First-principles data

According to DFT-r2SCAN, Ba3Ti2O7 in I4/mmm (remark: has imaginary modes) has a most imaginary phonon frequency of -165 cm⁻¹, a high-frequency edge of the phonon DOS of 732 cm⁻¹ and a highest zone-center longitudinal optical phonon frequency of 643 cm⁻¹.